## Cu3Al (P63/mmc), spin-orbit: if heavy
r2SCAN results
r2SCAN square-wire resistivity ρ (w = 8 nm, T = 300 K, any SOC correction included): 11.6 uOhm cm

## Bi12O17(CO3) (R3), (02-21) facet
r2SCAN results
γ_surf: 0.56 J/m^2

## (10-10) Ag2PdO3 surface (P63cm)
r2SCAN results
work function φ: 5.34 eV

## Ca8Mg2NiPt (P-4m2)
r2SCAN results
magnetic moment: 0.00 Bohr magnetons per atom